Simulation summary

[RPA@r²SCAN] RbTlS (P3m1): formation energy from the elements = -0.86 eV atom⁻¹
[r²SCAN+D3(BJ)] Au2Ga2SeS3 (Cm): formation energy from the elements = -0.47 eV atom⁻¹
[r2SCAN] Cr3Ge (Pm-3n): formation energy from the elements = 0.08 eV atom⁻¹
[r²SCAN+rVV10] Mg2LaYNi4Ga4 (C2/m): formation energy from the elements = -0.49 eV atom⁻¹